PtCuMo₆ (Pm-3, #200) / GAM / arithmetic mean of the Voigt and Reuss shear moduli 118.7 GPa / modulus of elasticity (Hill average) 305.6 GPa / ω_max(Γ) of the simulation cell 269.1 cm^-1 / enthalpy of mixing ΔH_mix from the Pm-3n end members Mo₃Pt and Mo₃Cu -9.349 meV/atom / ν (Hill average) 0.287 / longitudinal acoustic velocity (polycrystalline average) 5.918 km/s
CrMgCs₂H₆ (P-3m1, #164) / DFT-PBEsol / arithmetic mean of the Voigt and Reuss shear moduli 11.25 GPa / modulus of elasticity (Hill average) 28.30 GPa / elastic stiffness constant C11 31.33 GPa / elastic stiffness constant C12 12.67 GPa / elastic stiffness constant C13 0.91 GPa / elastic stiffness constant C33 95.32 GPa
PtTeCl₂ (P-1, #2) / rev-vdW-DF2 / arithmetic mean of the Voigt and Reuss shear moduli 15.23 GPa / modulus of elasticity (Hill average) 38.56 GPa / ν (Hill average) 0.266
LaPd4In2 (I4/mmm) / MACE-MPA-0 (machine-learned potential) / arithmetic mean of the Voigt and Reuss shear moduli 33.28 GPa / modulus of elasticity (Hill average) 89.55 GPa / elastic stiffness constant C11 150.8 GPa / elastic stiffness constant C12 83.14 GPa / elastic stiffness constant C13 62.04 GPa / elastic stiffness constant C33 153.4 GPa
CuZrP2 (P4/nmm) / PET-OMAD-S (machine-learned potential) / arithmetic mean of the Voigt and Reuss shear moduli 69.85 GPa / modulus of elasticity (Hill average) 178.3 GPa / elastic stiffness constant C11 230.3 GPa / elastic stiffness constant C12 78.89 GPa / elastic stiffness constant C13 92.96 GPa / elastic stiffness constant C33 205.4 GPa
Zr₂Hf₂C₂SO (P2/m, #10) / SevenNet-l3i5 (machine-learned potential) / arithmetic mean of the Voigt and Reuss shear moduli 72.56 GPa / modulus of elasticity (Hill average) 193.4 GPa / ω_max(Γ) of the simulation cell 610.5 cm^-1 / enthalpy of mixing ΔH_mix from the R-3m end members Zr₄C₂SO and Hf₄C₂SO 2.585 meV/atom / ν (Hill average) 0.333 / longitudinal acoustic velocity (polycrystalline average) 5.653 km/s
Sc₆GeTe₅ (C2/m, #12) / PET-OMat-S (machine-learned potential) / arithmetic mean of the Voigt and Reuss shear moduli 29.12 GPa / modulus of elasticity (Hill average) 74.90 GPa / ω_max(Γ) of the simulation cell 252.6 cm^-1 / ν (Hill average) 0.286 / longitudinal acoustic velocity (polycrystalline average) 4.240 km/s / speed of sound (shear waves, polycrystal) 2.321 km/s
Al₄Ni₂NbTa (Cm, #8) / PET-OMat-S (machine-learned potential) / arithmetic mean of the Voigt and Reuss shear moduli 49.09 GPa / modulus of elasticity (Hill average) 131.8 GPa / ν (Hill average) 0.342 / longitudinal acoustic velocity (polycrystalline average) 5.399 km/s / speed of sound (shear waves, polycrystal) 2.647 km/s / θ_D from elastic constants 360.6 K